- monoclinic HfO$_{2}$($\bar{1}$11) hydroxylated to 2.3 bridged and 2.3 terminal OH groups/nm², surface Hf atom (bonded to 7 O; 1.8 Å below the adsorbate-free surface's top heavy atom) beside reacted HBr (split into Br (on Hf) and H (on O)), surface coverage 0.76 nm⁻²: PBEsol ΔSCF on r2SCAN+rVV10 geometries (remark: its lab check passed, but had no case like this; other products may be lower; less sure for a transition metal in a compound) ΔBE(Hf 4f7/2) vs. the substrate peak 0.14 eV